crystal	case	functional	remark	result
adsorbate-free β-Ga2O3(010)	etch step *Ga + *OH + HBr(g) → *Ga-Br + H2O(g) (HBr turning OH into H2O; once the site has reacted with 1 HBr), 1.37 nm² cell	HSE06-D3(BJ)//r²SCAN+rVV10	not checked against measurements; a barrierless path may exist; the barrier may be largely the molecule's release from another site; the surface is metastable, as it has a lower form	E_a (from the adsorbed state) 0.58 eV; ΔE‡ measured from the separated reactants -0.13 eV; backward barrier from the surface-bound products 1.36 eV
elementary step AlClI2* → AlClI* + I* on the Al/Cu-terminated θ-CuAl2(101) surface	-	rev-vdW-DF2	-	aluminum-iodine distance in the activated complex (bond being broken) 3.09 angstrom; modulus of the imaginary harmonic frequency of the transition structure on a rigid slab 31 cm^-1; net Bader charge of the adsorbate at the transition state -0.27 e; zero-point energy correction to the forward activation energy 0.00 eV
polar orthorhombic (Pca21) HfO2 with Mg on 3.12% of the cation sites and W on 3.12% of the cation sites	stress-free, one quasi-random Hf30MgWO64 cell, uniform polarization reversal with oxygen crossing the cation planes, through Pbcm	r²SCAN+rVV10	-	V_TS per cation 32.21 Å^3; calculated band-gap energy (at the transition state) 2.7 eV
prereaction complex for gas-phase formation of W(HCOO)(CH3)5 and CH4 from W(CH3)6 and HCOOH by protonolysis	singlet	ωB97X-D3(BJ)	-	H-C bond distance (bond that forms during the reaction) 2.27 angstrom; bond order (Mayer) of the H–C bond formed on going from reactants to products 0.04
indium monophosphide (InP)	ruthenium substituting for indium, in its lowest form at each charge	DFT (r2SCAN)	the spin is unsure; one charge would lose its carrier to a band	acceptor level (0/-) above E_v 1.10 eV; pressure coefficient of the (0/-1) charge transition level with respect to the valence band edge 9 meV/GPa; pressure coefficient of E_C − ε(0/-1) 77 meV/GPa
α-cristobalite SiO2(101) with 4.9 single silanols per nm²	band of the O-H stretch of hydrogen-bonded OH bonded to Si (one mode per cell) at the reacting site before the step O-HfCl3* + N2H4 → O-HfCl2(NHNH2)* + HCl (earlier: HfCl4 binds at O-H and loses Cl as HCl), 1.6 nm² cell	rev-vdW-DF2	-	average length of the bonds undergoing the stretching vibration 0.981 angstrom
α-AlF3(01-12) with one added AlF3 unit	reaction Al(OH)* + F* + H2O(g) → Al(OH)2* + HF(g) at the added Al atom (originally bonded to 5 F), 1.92 nm² cell	HSE06-D3(BJ)//r²SCAN+rVV10	not checked against measurements	reaction energy of the ligand's uptake 0.07 eV
amorphous 10:1:1 indium-gallium-zinc oxide	O atom (bonded to 1 In, 1 Ga and 1 Zn; 3.82 Å from the defect) at an O vacancy with one H 2.3 Å away (charge -1; as H on metal; the missing O was bonded to 3 In; the metals nearest to the vacant site are In at 1.5 Å, In at 1.9 Å, In at 2.3 Å, In at 3.1 Å and In at 3.5 Å)	LAK on r²SCAN geometries	such values missed their lab check; a learned potential made the glass; it may ionize in a larger cell; metals trap two of the electrons, and in HSE06 such forms are almost never as stable as charge +1	¹⁷O quadrupole coupling constant (C_Q) 4.72 MHz